{"compound": "scheelite-type MoBaO₄", "experiment": "density 4.975 g/cm³ (scheelite)", "method": "r2SCAN", "density [g/cm³]": 4.91, "energy above competing phases [meV/atom]": -116, "cohesive energy [eV/atom]": 5.93}
{"compound": "In₂Se₃", "space_group": "Imm2", "experiment": "In2Se3 (P63/mmc): density 5.67 g/cm³; In2Se3 (phase not stated): cohesive energy 3.05 eV per atom (heats of formation)", "method": "r2SCAN+rVV10", "density [g/cm³]": 5.33, "cohesive energy [eV/atom]": 3.34}
{"compound": "NbAuAl2", "space_group": "P4/mmm", "method": "r2SCAN", "density [g/cm³]": 8.87, "cohesive energy [eV/atom]": 4.71, "states at Fermi level [per eV per atom]": 0.30}
{"compound": "dhcp FeH", "space_group": "P6₃/mmc", "method": "r2SCAN", "density [g/cm³]": 6.90, "energy above competing phases [meV/atom]": 71, "cohesive energy [eV/atom]": 3.43, "states at Fermi level [per eV per atom]": 0.47}
{"compound": "Heusler AlAu₂Sc", "method": "r2SCAN", "density [g/cm³]": 11.01, "energy above competing phases [meV/atom]": 30, "cohesive energy [eV/atom]": 4.35, "states at Fermi level [per eV per atom]": 0.44}
{"compound": "GdLaO₂", "space_group": "R3̄m", "method": "r2SCAN", "density [g/cm³]": 8.55, "energy above competing phases [meV/atom]": 32, "cohesive energy [eV/atom]": 6.47, "states at Fermi level [per eV per atom]": 0.29}
{"compound": "AlMn₂C", "space_group": "P6₃/mmc", "method": "r2SCAN", "density [g/cm³]": 5.47, "energy above competing phases [meV/atom]": -12, "cohesive energy [eV/atom]": 4.62, "states at Fermi level [per eV per atom]": 0.33}
{"compound": "tetragonal NaBH₄", "space_group": "P4₂/nmc", "experiment": "NaBH4 (Fm-3m): density 1.07 g/cm³", "method": "r2SCAN+rVV10", "density [g/cm³]": 1.20, "cohesive energy [eV/atom]": 3.19}
{"compound": "Bi₂Ba₃TeO₉", "space_group": "P3̄c1", "method": "r2SCAN", "density [g/cm³]": 7.39, "energy above competing phases [meV/atom]": -4, "cohesive energy [eV/atom]": 4.67}
{"compound": "Cd₂Si₂AsP₃", "space_group": "C2", "method": "r2SCAN", "density [g/cm³]": 4.26, "energy above competing phases [meV/atom]": 3, "cohesive energy [eV/atom]": 3.33}
{"compound": "Hf₂Si", "space_group": "I4/mcm", "experiment": "density 11.49 g/cm³ (Al2Cu type)", "method": "r2SCAN", "density [g/cm³]": 11.51, "energy above competing phases [meV/atom]": -75, "cohesive energy [eV/atom]": 6.59, "states at Fermi level [per eV per atom]": 0.38}
{"compound": "GaTi₄C₃", "space_group": "P6₃/mmc", "method": "r2SCAN", "density [g/cm³]": 5.18, "energy above competing phases [meV/atom]": -3, "cohesive energy [eV/atom]": 6.49, "states at Fermi level [per eV per atom]": 0.22}